Calculated properties

## vapor-phase ligand metathesis of SnH₂Cl₂ with SiH₄ giving SnH₃Cl and SiH₃Cl
ωB97X-D3(BJ) results
activation entropy at 298 K and 1 bar relative to the separated reactants on the singlet surface: -134.7 J/(mol K)
ΔZPE‡ (singlet, relative to separated reactants): 6.2 kJ mol⁻¹

## gas-phase dissociative electron attachment e⁻ + Zr(OMe)4(OMe2) → Zr(OMe)4⁻ + Me2O
B2GP-PLYP-D3(BJ)//ωB97X-D3(BJ) results
remark: not checked against measurements
thermochemical onset at 0 K: 1.10 eV

## c-BN, Mg_B-Be_B complex, charge -1, spin 1/2, about Cs symmetry, nucleus: N with 3 B at 1.53 to 1.54 Å and 1 Be at 1.67 Å, 2.42 Å from the atom with the most spin
r2SCAN on HSE06 geometries results
remark: in a test radical the isotropic part was over 25% off the all-electron value
¹⁴N isotropic hyperfine coupling constant: 13.9 MHz
nitrogen-14 anisotropic hyperfine parameter (A∥ − a)/2: 7.59 MHz

## NiSi in Pnma, Ir migration by the vacancy mechanism, on Ni's site, paired with a vacancy of Ni, axes b < a < c
PBEsol on r2SCAN geometries results
remark: the same calculation in r2SCAN missed its lab check
activation energy of diffusion at a fixed vacancy concentration: 2.74 eV

## clean Si(001)-2×1, band of the Si-O stretch of OH bonded to Si (mixed with the motion of the slab's own bonds; bend of OH bonded to Si; one mode per cell) at the reacting site after the step H2O(g) → OH* + H* (at the two atoms of one dimer (bare Si and bare Si)), 2.4 nm² cell
DFT-PBEsol results
remark: not checked against measurements; the product may have lower forms
out-of-plane IR intensity per cell: 1.1 km/mol

## alpha-Al2O3 in R-3c, Ca on Al's site next to Mg on Al's site, charge -1, spin 1/2, about C1 symmetry, nucleus: Al with 6 O at 1.85 to 1.98 Å, 2.8 Å from the atom with the most spin
hybrid DFT (HSE06) results
remark: the isotropic part lacks core polarization
smallest-magnitude principal value of the ²⁷Al hyperfine tensor: -10.1 MHz
²⁷Al principal hyperfine constant A_ii (middle in magnitude): -11.8 MHz
largest-magnitude principal value of the ²⁷Al hyperfine tensor: -12.6 MHz

## H_i in amorphous InGaZnO₄ with a low mass density of 4.75 g/cm³, 168-atom sample no. 7
DD-PBE0 + transition-state theory with r2SCAN prefactors results
remark: a learned potential made the glass; the activation energy is too high, to judge by measurements
diffusion activation energy of the defect (charge state +1, 100–400 °C): 1.33 eV
log₁₀(D₀ / cm² s⁻¹) for charge state +1, 100–400 °C: -1.9

## a-Ga-Zn-O (cation ratio Ga:Zn = 5:1), Ga atom (bonded to 4 O; 3.69 Å from the defect) at interstitial H (charge +1; as a hydroxyl; nearest metals Ga at 2.3 Å, Ga at 2.3 Å, Ga at 2.5 Å, Ga at 3.3 Å and Ga at 3.3 Å)
DFT (r2SCAN) results
remark: such values missed their lab check; a learned potential made the glass
⁷¹Ga NMR quadrupolar coupling parameter C_Q: 15.2 MHz
asymmetry parameter η of the electric field gradient tensor: 0.54

## the reaction Ni(acac)2* + H* → Ni(acac)* + Hacac* on Al-terminated NiAl(100), Hacac: acetylacetone (enol), acac: acetylacetonate
r2SCAN+rVV10//rev-vdW-DF2 results
remark: this method puts whole depositions too far uphill
reaction energy for separately adsorbed reactants and products: 0.09 eV

## vapor-phase ligand metathesis of HfH₃(CH₃O) with AlH₃ giving HfH₄ and AlH₂(CH₃O)
ωB97M-V//ωB97X-D3(BJ) results
remark: not checked against measurements; the saddle lies below the separated products
enthalpy of the singlet transition state relative to the separated reactants at 298 K: -51.0 kJ mol⁻¹

## gaseous CF2ICF2I, name: tetrafluoro-1,2-diiodoethane
binary-encounter-Bethe (BEB) theory on Hartree-Fock orbitals with an ωB97M-V threshold results
remark: this method missed its lab check
maximum of the total ionization cross section σ_ion(E) for electron collisions: 15.2 Å²

## GaN, P_N-Cd_Ga complex, charge 0, spin 1/2, about Cs symmetry, nucleus: Ga with 3 N at 1.92 to 1.94 Å and 1 P at 2.22 Å, 2.22 Å from the atom with the most spin, mean of 2 alike
hybrid DFT (HSE06) results
remark: the isotropic part lacks core polarization
Fermi contact term for ⁶⁹Ga: -52.9 MHz
axial hyperfine coupling constant b of ⁶⁹Ga (with A∥ = a + 2b): 1.66 MHz